| Compound | Space group | Theory | Calculated VBM–CBM gap [eV] |
|---|---|---|---|
| monoclinic K<sub>2</sub>MoO<sub>4</sub> (potassium molybdate) | C2/m | r²SCAN | 4.79 |
| ScF3 | Pm-3m | HSE | 8.83 |
| trigonal Ge<sub>5</sub>Sb<sub>2</sub>Te<sub>5</sub> | P3m1 | r2SCAN+D4 | 0.26 |
| Cs2NaLuF6 | Fm-3m | HSE | 9.03 |